Calculated properties

- amorphous InGaZnO4 (a-InGaZnO4), Ga atom (bonded to 5 O; to 4 O without the defect; 2.32 Å from the defect) at interstitial H (charge +1; as a hydroxyl; nearest metals Ga at 2.3 Å, Zn at 2.6 Å, In at 2.8 Å, In at 2.9 Å and In at 3.0 Å): LAK on r2SCAN geometries (remark: such values missed their lab check; a learned potential made the glass; includes a lasting rearrangement of the glass) quadrupole coupling C_Q of ⁷¹Ga -17.4 MHz
- amorphous In-Ga-Zn oxide (In:Ga:Zn = 2:3:1), Ga atom (bonded to 4 O at 1.81 to 1.87 Å), defect-free, quenched sample 2: HSE06 on r2SCAN geometries (remark: such values missed their lab check; a learned potential made the glass) quadrupole coupling C_Q of ⁷¹Ga 13.8 MHz
- a-In-Ga-O (cation ratio In:Ga = 1:1), Ga atom (bonded to 4 O at 1.85 to 1.90 Å), defect-free, quenched sample 1: r²SCAN (remark: such values missed their lab check; a learned potential made the glass) quadrupole coupling C_Q of ⁷¹Ga -15.3 MHz, field-gradient asymmetry η 0.34
- amorphous Ga2O3 (a-Ga2O3), Ga atom (bonded to 4 O; 3.52 Å from the defect) at interstitial H (charge -1; as a hydroxyl; nearest metals Ga at 2.6 Å, Ga at 2.6 Å, Ga at 2.8 Å, Ga at 2.9 Å and Ga at 3.1 Å): r²SCAN (remark: such values missed their lab check; a learned potential made the glass; metals trap two of the electrons, and in HSE06 such forms are almost never as stable as charge +1; includes a lasting rearrangement of the glass) quadrupole coupling C_Q of ⁷¹Ga -8.5 MHz, field-gradient asymmetry η 0.73
- amorphous In-Ga-Zn-O (In:Ga:Zn = 2:2:1), Ga atom (bonded to 4 O; 3.27 Å from the defect) at interstitial H (charge +1; as a hydroxyl; nearest metals Ga at 2.4 Å, In at 2.6 Å, In at 2.7 Å, In at 3.0 Å and Ga at 3.3 Å): HSE06 on r2SCAN geometries (remark: such values missed their lab check; a learned potential made the glass; includes a lasting rearrangement of the glass) quadrupole coupling C_Q of ⁷¹Ga 15.1 MHz
- amorphous In-Ga-Zn oxide (In:Ga:Zn = 5:1:6), Ga atom (bonded to 4 O; 3.01 Å from the defect) at interstitial H (charge -1; as H on metal; nearest metals Zn at 1.7 Å, Zn at 1.8 Å, In at 2.6 Å, In at 2.9 Å and Ga at 3.0 Å): LAK on r2SCAN geometries (remark: such values missed their lab check; a learned potential made the glass; usually not the lowest form at this charge; the sign means little, as η is near 1) quadrupole coupling C_Q of ⁷¹Ga -19.1 MHz
- amorphous In-Ga-Zn-O (In:Ga:Zn = 1:2:1), Ga atom (bonded to 5 O; to 4 O without the defect; 2.06 Å from the defect) at an O vacancy (charge 0; the missing O was bonded to 1 In and 2 Ga; nearest metals In at 1.6 Å, Ga at 1.7 Å, Ga at 2.1 Å, Ga at 3.5 Å and Ga at 3.7 Å): r²SCAN (remark: such values missed their lab check; a learned potential made the glass) quadrupole coupling C_Q of ⁷¹Ga 21.8 MHz, field-gradient asymmetry η 0.18
- a-Ga-Zn-O (cation ratio Ga:Zn = 2:1), Ga atom (bonded to 5 O; 2.88 Å from the defect) at interstitial H (charge -1; as a hydroxyl; nearest metals Ga at 2.4 Å, Zn at 2.4 Å, Ga at 2.7 Å, Ga at 2.9 Å and Ga at 2.9 Å): HSE06 on r2SCAN geometries (remark: such values missed their lab check; a learned potential made the glass; metals trap two of the electrons, and in HSE06 such forms are almost never as stable as charge +1; includes a lasting rearrangement of the glass; the sign means little, as η is near 1) quadrupole coupling C_Q of ⁷¹Ga 18.4 MHz
- a-Ga-Zn-O (cation ratio Ga:Zn = 1:1), Ga atom (bonded to 4 O; 2.98 Å from the defect) at an O vacancy (charge +2; the missing O was bonded to 1 Ga and 3 Zn; nearest metals Ga at 2.1 Å, Zn at 2.2 Å, Zn at 2.2 Å, Zn at 2.2 Å and Ga at 3.0 Å): r²SCAN (remark: such values missed their lab check; a learned potential made the glass; includes a lasting rearrangement of the glass) quadrupole coupling C_Q of ⁷¹Ga 12.0 MHz, field-gradient asymmetry η 0.22
- amorphous Ga-Zn oxide (Ga:Zn = 5:1), Ga atom (bonded to 4 O at 1.83 to 1.88 Å), defect-free, quenched sample 2: HSE06 on r2SCAN geometries (remark: such values missed their lab check; a learned potential made the glass) quadrupole coupling C_Q of ⁷¹Ga 20.6 MHz
- amorphous In-Ga-Zn-O (In:Ga:Zn = 1:3:2), Ga atom (bonded to 4 O; 3.95 Å from the defect) at an O vacancy (charge 0; the missing O was bonded to 1 In, 1 Ga and 2 Zn; nearest metals Ga at 1.4 Å, Zn at 1.4 Å, In at 2.5 Å, Zn at 2.7 Å and Zn at 3.4 Å): LAK on r2SCAN geometries (remark: such values missed their lab check; a learned potential made the glass) quadrupole coupling C_Q of ⁷¹Ga 19.0 MHz
- amorphous In-Ga-Zn-O (In:Ga:Zn = 3:1:1), Ga atom (bonded to 5 O; 3.97 Å from the defect) at interstitial H (charge -1; as a hydroxyl; nearest metals Zn at 2.3 Å, Zn at 2.5 Å, In at 2.5 Å, In at 2.8 Å and Ga at 3.0 Å): r²SCAN (remark: such values missed their lab check; a learned potential made the glass; metals trap two of the electrons, and in HSE06 such forms are almost never as stable as charge +1; includes a lasting rearrangement of the glass) quadrupole coupling C_Q of ⁷¹Ga -17.5 MHz, field-gradient asymmetry η 0.50
- amorphous In-Ga-Zn-O (In:Ga:Zn = 1:3:6), Ga atom (bonded to 4 O; 3.98 Å from the defect) at an O vacancy holding one H (charge +1; as H on metal; the missing O was bonded to 1 Ga and 3 Zn; nearest metals Zn at 1.7 Å, Zn at 1.9 Å, Zn at 2.2 Å, Ga at 2.9 Å and Zn at 2.9 Å): HSE06 on r2SCAN geometries (remark: such values missed their lab check; a learned potential made the glass) quadrupole coupling C_Q of ⁷¹Ga -18.9 MHz
- amorphous In-Ga-Zn-O (In:Ga:Zn = 1:4:1), Ga atom (bonded to 5 O; 3.18 Å from the defect) at interstitial H (charge -1; as H on metal; nearest metals In at 1.9 Å, In at 2.0 Å, Zn at 2.8 Å, In at 2.9 Å and Ga at 3.2 Å): LAK on r2SCAN geometries (remark: such values missed their lab check; a learned potential made the glass; usually not the lowest form at this charge) quadrupole coupling C_Q of ⁷¹Ga 21.5 MHz
- amorphous In-Ga-Zn-O (In:Ga:Zn = 2:1:2), Ga atom (neighbours O at 1.85, 1.87, 1.94, 1.98 and 1.98 Å; nearest metal Ga at 2.81 Å; 2.54 Å from the defect) at interstitial H (charge +1; as a hydroxyl; nearest metals Ga at 2.3 Å, Ga at 2.5 Å, Zn at 2.7 Å, Ga at 3.3 Å and In at 3.3 Å): LAK on r2SCAN geometries (remark: such values missed their lab check; a learned potential made the glass; includes a lasting rearrangement of the glass) quadrupole coupling C_Q of ⁷¹Ga -9.6 MHz, field-gradient asymmetry η 0.69
- amorphous In-Ga oxide (In:Ga = 1:5), Ga atom (bonded to 4 O; 3.87 Å from the defect) at an O vacancy (charge +2; the missing O was bonded to 1 In and 2 Ga; nearest metals Ga at 2.0 Å, In at 2.4 Å, Ga at 2.5 Å, Ga at 3.4 Å and Ga at 3.7 Å): HSE06 on r2SCAN geometries (remark: such values missed their lab check; a learned potential made the glass; the structure isn't a minimum in HSE06; includes a lasting rearrangement of the glass; the sign means little, as η is near 1) quadrupole coupling C_Q of ⁷¹Ga 22.4 MHz